Calculated properties

Formula & System & Functional & Remark & Quadrupole coupling C_Q of ¹⁷O [MHz] & Field-gradient asymmetry η \\
\hline
amorphous InGaZnO$_{4}$ generated with a cooling rate of 270 K/ps & O atom (bonded to 1 Ga and 2 Zn; 2.02 Å from the defect) at interstitial H (charge +1; as a hydroxyl; nearest metals Zn at 2.6 Å, Ga at 2.7 Å, In at 2.7 Å, Zn at 2.7 Å and Zn at 2.8 Å) & r²SCAN & such values missed their lab check; a learned potential made the glass & 4.58 & 0.69 \\